First-principles data

formula & space group & system & theory & remark & result \\
\hline
hexagonal La$_{2}$O$_{3}$ & P$\bar{3}$m1 & Ge–Al complex ($\mathrm{Ge_{La}}$–$\mathrm{Al_{La}}$), charge 0, spin 1/2, about C1 symmetry, nucleus: Ge with 3 O at 1.80 to 1.83 Å, part of the defect and with the most spin & DD-PBE0 on HSE06 geometries & this charge is never the stable one & quadrupole coupling eQVzz/h of ⁷³Ge -14.4 MHz; net spin on the atom (in its Voronoi cell) 0.502 electrons \\
Br solute at the Σ3 (111)[1$\bar{1}$0] STGB in fcc Cu & - & solute on the Cu site 2.1 Å away from the interface plane, boundary area of 0.66 nm² per solute atom & r2SCAN & this method missed its lab check & segregation energy from a substitutional site in bulk Cu (negative if bound) 0.01 eV \\
luzonite-type Ga$_{0.75}$Al$_{0.25}$As & - & Ag atom occupying an Al lattice site ($\mathrm{Ag_{Al}}$), atomically ordered alloy & DD-RSH-CAM & - & highest stable charge 0.00 e; lowest stable charge -2 e \\
In$_{2}$O$_{3}$ (amorphous) & - & O atom (bonded to 3 In; 3.15 Å from the defect) at an O vacancy with one H 2.5 Å away (charge -1; as H on metal; the missing O was bonded to 3 In; the metals nearest to the vacant site are In at 1.7 Å, In at 2.0 Å, In at 2.5 Å, In at 3.3 Å and In at 4.0 Å) & LAK on r²SCAN geometries & such values missed their lab check; a learned potential made the glass; it may ionize in a larger cell; metals trap two of the electrons, and in HSE06 such forms are almost never as stable as charge +1 & quadrupole coupling C_Q of ¹⁷O 4.16 MHz \\
4H-CSi & - & Sc–Sc complex ($\mathrm{Sc_{Si}}$–$\mathrm{Sc_{Si}}$), 4H polytype, charge -1, spin 1/2, on the quasi-cubic site of Si and the quasi-cubic site of Si, about C1 symmetry, nucleus: C with 4 Si at 1.87 to 1.90 Å, 2.92 Å from the atom with the most spin & PBEsol on HSE06 geometries & - & isotropic ¹³C hyperfine coupling a 6.80 MHz; axial ¹³C hyperfine coupling b (A∥ = a + 2b) 2.05 MHz; net spin on the atom (in its Voronoi cell) 0.018 electrons \\
amorphous In-Ga-Zn oxide (In:Ga:Zn = 2:1:1) & - & In atom (bonded to 5 O; 3.22 Å from the defect) at an O vacancy holding one H (charge -1; as H on metal; the missing O was bonded to 1 In, 2 Ga and 1 Zn; nearest metals Ga at 1.6 Å, Ga at 1.6 Å, Zn at 2.1 Å, In at 2.1 Å and In at 3.7 Å) & r2SCAN & such values missed their lab check, which had only other elements; a learned potential made the glass; it may ionize in a larger cell; metals trap two of the electrons, and in HSE06 such forms are almost never as stable as charge +1 & quadrupole coupling C_Q of ¹¹⁵In -158 MHz; field-gradient asymmetry η 0.60 \\
Al-segregated Ir(111)/TiN(001) coincidence interface & - & A = 1.02 nm² per solute, coincidence lattice of 16:11 surface meshes, azimuthal rotation 4.3°, TiN strained by 3.6% and 0.3% & RPBE & not checked against measurements; an idealized interface, with no sites tried inside the TiN & segregation energy from a substitutional site in bulk Ir (negative if bound) (most stable site) -0.19 eV \\
bare Mo(110) surface & - & band of the symmetric W-C stretch of C bonded to O and W (mixed with the skeletal bend at C bonded to O and W; one mode per cell) at the reacting site after the step W(CO)6 → W(CO)5* + CO*, lateral cell size 1.1 nm² & r²SCAN+rVV10 & not checked against measurements; the product may have lower forms & infrared intensity (per cell, field normal to the surface) 0.9 km/mol \\
the aqueous cleavage of the Si-O bond of Si(OSiH3)2F-OSiH3 (a cluster model of SiO2) by acetic acid & - & 3 further explicit waters, etchant at 1 mol/L, associative path & ωB97M-V/C-PCM//B3LYP-D4 & this method missed its lab check & Gibbs energy of the reactant complex relative to the separated reactants (25 °C) 33.7 kJ/mol; Gibbs energy of the first transition state relative to the separated reactants (Si-O forms, 25 °C) 65.6 kJ/mol; Gibbs energy of the intermediate relative to the separated reactants (adduct, 25 °C) 62.2 kJ/mol; Gibbs energy of the second transition state relative to the separated reactants (Si-O breaks and H transfer, 25 °C) 80.7 kJ/mol; Gibbs energy of the product complex relative to the separated reactants (25 °C) 72.6 kJ/mol \\
SnF$_{4}$ (001) surface & - & reaction SnH4* → Sn vacancy + SnH4(g) at a top Sn atom (originally bonded to 6 F), lateral cell area of 1.65 nm² & r²SCAN+rVV10 & not checked against measurements; a state may be metastable & desorption energy of the etch product 2.82 eV \\
zinc-blende GaAs & F-43m & interstitial Pt, neutral, 1e20 defects/cm³ & PBEsol (partly with r²SCAN force constants) + T-matrix and Boltzmann transport & the same calculation in r2SCAN missed its lab check; rough, as an atom is too loosely held to be harmonic & lattice thermal conductivity at 300 K (free paths limited by boundaries to 20 nm) 4.36 W/(m K); lattice thermal conductivity at 300 K (free paths limited by boundaries to 100 nm) 7.45 W/(m K); lattice thermal conductivity at 300 K (free paths limited by boundaries to 1000 nm) 10.6 W/(m K) \\
monoclinic HfO$_{2}$ & - & vacancy–Sc complex ($\mathrm{Va_{O}}$–$\mathrm{Sc_{Hf}}$), charge -1, on the O site with 4 Hf at 2.14 to 2.25 Å, atom: Hf with 6 O at 2.05 to 2.21 Å, 2.1 Å from the defect & r2SCAN & the vacancy's electrons may be shared out unevenly & Bader charge of Hf (ground state) 2.05 e; change in the Bader charge of Hf (from the perfect crystal) -0.60 e \\
α-cristobalite SiO2(101) with 4.9 single silanols per nm² & - & O atom (in C2H5Cl2HfO2; bonded to C and Hf; accepting an H bond from O) of the adsorbed product of the step O-HfCl3* + glycol → O-HfCl2(OCH2CH2OH)* + HCl (earlier: HfCl4 binds at O-H and loses Cl as HCl), coverage 0.61 per nm² & PBEsol ΔSCF on r²SCAN+rVV10 geometries & not checked against measurements; the product may have lower forms & core-level O 1s binding-energy shift (relative to O bonded to H and C in gaseous glycol, a mean over 2 such atoms) -1.39 eV \\
cleavage of hydrogen from surface-bound CH$_{2}$NH$_{2}$, with CH$_{2}$NH and H both staying adsorbed, on Mo$_{5}$Si$_{3}$(110) terminated by silicon & - & - & harmonic transition-state theory on RPBE//rev-vdW-DF2 & - & log10 of the forward rate constant in s⁻¹ (200 °C) 1.3; log10 of the forward rate constant in s⁻¹ (300 °C) 3.2; log10 of the forward rate constant in s⁻¹ (400 °C) 4.5; log10 of the backward rate constant in s⁻¹ (300 °C, per site at unit coverages) -1.6 \\
zinc-blende Si$_{0.5}$Ge$_{0.5}$ & - & Mn atom occupying a Si lattice site ($\mathrm{Mn_{Si}}$), an ordered alloy, charge +1, spin 1, about Td symmetry, nucleus: Mn with 4 Ge at 2.51 Å, part of the defect and with the most spin & HSE06 & not checked against measurements; may be spin-contaminated & quadrupole coupling eQVzz/h of ⁵⁵Mn 0.00 MHz \\
non-crystalline In-Ga oxide of metal composition In:Ga = 2:1 & - & H atom (neighbours Ga at 1.75 Å (which has 4 O), In at 2.02 Å (5 O), In at 2.17 Å (5 O); nearest O at 2.45 and 2.57 Å) at an O vacancy holding one H (charge +1; as H on metal; the missing O was bonded to 2 In and 2 Ga; nearest metals Ga at 2.0 Å, In at 2.0 Å, In at 2.2 Å, Ga at 2.5 Å and Ga at 3.7 Å) & LAK on r²SCAN geometries & such values missed their lab check, which had only other elements; a learned potential made the glass & quadrupole coupling C_Q of ²H -0.042 MHz; field-gradient asymmetry η 0.21 \\